Within r2SCAN+U, Mn4O(PO4)2 in P21/c is found to have a first-neighbor distance r(P–O) of 1.52 Å and a first-neighbor distance r(Mn–O) of 1.99 Å.
Ru₃Hf₂Sc in No. 164 was studied in r²SCAN, where its first-neighbor distance r(Hf–Ru) equals 2.75 Å and its first-neighbor distance r(Sc–Ru) equals 2.77 Å.
Within r²SCAN, AuScGe in No. 216 is found to have a first-neighbor distance r(Au–Ge) of 2.70 Å and a first-neighbor distance r(Sc–Au) of 2.70 Å.
Within r²SCAN, Pd₃YSi in No. 99 is found to have a first-neighbor distance r(Pd–Si) of 2.29 Å and a first-neighbor distance r(Y–Pd) of 2.98 Å.
V₄CoCuO₁₂ in No. 1 was studied in r2SCAN+U, where its first-neighbor distance r(V–O) equals 1.65 Å, its first-neighbor distance r(Cu–O) equals 1.96 Å and its first-neighbor distance r(Co–O) equals 1.99 Å.
Zn₃AgHf₂ in No. 69 was studied in r²SCAN, where its shortest Zn–Zn bond length equals 2.50 Å, its first-neighbor distance r(Ag–Zn) equals 2.59 Å, its first-neighbor distance r(Hf–Zn) equals 2.93 Å and its first-neighbor distance r(Hf–Ag) equals 2.96 Å.
AlMg₄B₁₀ in No. 191 was studied in r²SCAN, where its shortest B–B bond length equals 1.76 Å, its first-neighbor distance r(Al–B) equals 2.36 Å and its first-neighbor distance r(Mg–B) equals 2.47 Å.
Within r²SCAN, Al₄PdSr in No. 63 is found to have a first-neighbor distance r(Pd–Al) of 2.43 Å, a shortest Al–Al bond length of 2.66 Å and a first-neighbor distance r(Sr–Al) of 3.12 Å.
PtAlO2 in R-3m was studied in r²SCAN, where its first-neighbor distance r(Al–O) equals 1.89 Å and its first-neighbor distance r(Pt–O) equals 2.04 Å.
Within r²SCAN, V5Mo2Cr2 in P-1 is found to have a shortest Cr–Cr bond length of 2.47 Å, a first-neighbor distance r(V–Cr) of 2.52 Å, a shortest V–V bond length of 2.52 Å and a first-neighbor distance r(V–Mo) of 2.55 Å.
Within r2SCAN+rVV10, ordered RbI₀.₂₅Br₀.₇₅ in No. 65 is found to have a first-neighbor distance r(Rb–Br) of 3.40 Å and a first-neighbor distance r(Rb–I) of 3.56 Å.
Within r2SCAN+rVV10, Sn3I4Br2 in P-3m1 is found to have a first-neighbor distance r(Sn–Br) of 3.00 Å and a first-neighbor distance r(Sn–I) of 3.18 Å.
Within r2SCAN+rVV10, C₁₆H₃₀N₄O₂S₂ in No. 2 is found to have a first-neighbor distance r(H–N) of 1.02 Å, a first-neighbor distance r(C–H) of 1.09 Å, a first-neighbor distance r(C–O) of 1.23 Å, a first-neighbor distance r(C–N) of 1.34 Å and a first-neighbor distance r(C–S) of 1.67 Å.
Within r²SCAN, EuSrNa₂F₈ in No. 119 is found to have a first-neighbor distance r(Eu–F) of 2.26 Å, a first-neighbor distance r(Na–F) of 2.43 Å and a first-neighbor distance r(Sr–F) of 2.46 Å.
Within r²SCAN, Ir₅WV₄ in No. 123 is found to have a first-neighbor distance r(V–Ir) of 2.65 Å and a shortest W–W bond length of 2.75 Å.
Ba2CaPd in Pnna was studied in r²SCAN, where its first-neighbor distance r(Ca–Pd) equals 2.89 Å and its first-neighbor distance r(Ba–Pd) equals 3.11 Å.
SnMnTl₂Te₄ in No. 121 was studied in r2SCAN+rVV10, where its first-neighbor distance r(Mn–Te) equals 2.77 Å, its first-neighbor distance r(Sn–Te) equals 2.78 Å and its shortest Tl–Tl bond length equals 3.53 Å.
Within r2SCAN+rVV10, UCa₂SrS₆ in No. 146 is found to have a first-neighbor distance r(U–S) of 2.56 Å, a first-neighbor distance r(Ca–S) of 2.75 Å and a first-neighbor distance r(Sr–S) of 2.88 Å.
Cu2PdF8 in P21/c was studied in r²SCAN, where its first-neighbor distance r(Cu–F) equals 1.87 Å and its first-neighbor distance r(Pd–F) equals 1.92 Å.
Within r2SCAN+rVV10, In₂CaSb in No. 119 is found to have a first-neighbor distance r(Ca–In) of 3.29 Å and a first-neighbor distance r(In–Sb) of 3.29 Å.
GaIrGe₂ in No. 63 was studied in r²SCAN, where its shortest Ge–Ge bond length equals 2.49 Å and its first-neighbor distance r(Ir–Ga) equals 2.51 Å.
HgRbClF₂ in No. 123 was studied in r²SCAN, where its first-neighbor distance r(Hg–F) equals 2.31 Å, its first-neighbor distance r(Hg–Cl) equals 2.60 Å and its first-neighbor distance r(Rb–Cl) equals 3.26 Å.
Within r2SCAN+rVV10, Cs4La3AcTe8 in R-3m is found to have a first-neighbor distance r(La–Te) of 3.25 Å, a first-neighbor distance r(Ac–Te) of 3.32 Å and a first-neighbor distance r(Cs–Te) of 3.78 Å.
Within r2SCAN+rVV10, C₂₄H₂₄N₂O₂ in No. 2 is found to have a first-neighbor distance r(C–H) of 1.09 Å, a first-neighbor distance r(C–N) of 1.16 Å, a first-neighbor distance r(C–O) of 1.21 Å and a shortest C–C bond length of 1.36 Å.
Al₂ZnAu₈ in No. 12 was studied in r²SCAN, where its first-neighbor distance r(Au–Al) equals 2.62 Å and its first-neighbor distance r(Au–Zn) equals 2.64 Å.
Na3Cu2SbO6 in C2/m was studied in r²SCAN, where its first-neighbor distance r(Sb–O) equals 1.98 Å, its first-neighbor distance r(Cu–O) equals 2.00 Å and its first-neighbor distance r(Na–O) equals 2.32 Å.
Within r2SCAN+U, SnNiK₂O₄ in No. 5 is found to have a first-neighbor distance r(Ni–O) of 1.97 Å, a first-neighbor distance r(Sn–O) of 1.97 Å and a first-neighbor distance r(K–O) of 2.64 Å.
Au₉Ag₂Ge in No. 123 was studied in r²SCAN, where its first-neighbor distance r(Ag–Au) equals 2.90 Å, its shortest Au–Au bond length equals 2.90 Å and its first-neighbor distance r(Au–Ge) equals 2.90 Å.
Within r2SCAN+rVV10, SnLa₂Cl₂ in No. 164 is found to have a first-neighbor distance r(La–Cl) of 2.99 Å and a first-neighbor distance r(La–Sn) of 3.25 Å.
Within r²SCAN, InAuPd₂ in No. 225 is found to have a first-neighbor distance r(Pd–Au) of 2.79 Å and a first-neighbor distance r(Pd–In) of 2.79 Å.
Within r²SCAN, Pa₂MnCuO₈ in No. 1 is found to have a first-neighbor distance r(Mn–O) of 1.88 Å, a first-neighbor distance r(Cu–O) of 1.92 Å and a first-neighbor distance r(Pa–O) of 2.09 Å.
Sr₈N₄S in No. 216 was studied in r2SCAN+rVV10, where its first-neighbor distance r(Sr–N) equals 2.62 Å and its first-neighbor distance r(Sr–S) equals 2.80 Å.